Simulation summary

Compound & Symmetry & System & Theory & Remark & CBM effective mass [m₀] \\
\hline
ZnHgWO$_{4}$ (zinc mercury tungsten oxide) & Cc & - & LDA & - & 0.46 \\
MgBe$_{2}$ZnS$_{4}$ (magnesium beryllium zinc sulfide) & P-42m & - & PBEsol+U & - & 0.59 \\
NaAlSn2O6 & R3 & - & SCAN & - & 0.30 \\
Pb$_{2}$Sn$_{2}$ZnTe$_{5}$ (lead tin zinc telluride) & P3m1 & - & LDA & doubtful & 0.15 \\
MgCdSSe & P3m1 & at p = 3 GPa & AM05 & - & 0.17 \\
InGa$_{4}$P$_{5}$ (indium gallium phosphide) & R3m & - & PBEsol & - & 0.13 \\
La$_{2}$SeO$_{5}$ & Aem2 & - & r2SCAN+D3(BJ) & doubtful & 2.90 \\
Ba2AuN & R-3m & - & LDA & doubtful & 0.21 \\
Pb$_{4}$S$_{2}$SeTe & Cm & - & PBEsol & doubtful & 0.12 \\
Sn$_{4}$Se$_{5}$S$_{3}$ & Cm & - & r2SCAN & - & 0.35 \\
Be$_{4}$Se$_{3}$O & P-43m & - & rMGGAC & - & 0.41 \\
HfMo2O8 & P-3m1 & - & r2SCAN+D3(BJ) & - & 0.91 \\
MgHgZn$_{2}$Se$_{4}$ (magnesium mercury zinc selenide) & R3m & - & PBEsol & - & 0.06 \\
Zn$_{2}$GaBiO$_{6}$ (zinc gallium bismuth oxide) & R3 & - & PBEsol & doubtful: the gap is so narrow that the bands may be inverted & 0.16 \\
Mg2SnS3O & Cm & - & PBEsol & - & 0.23 \\
Cd$_{4}$ZnS$_{2}$Se$_{3}$ & Imm2 & - & r2SCAN & - & 0.12 \\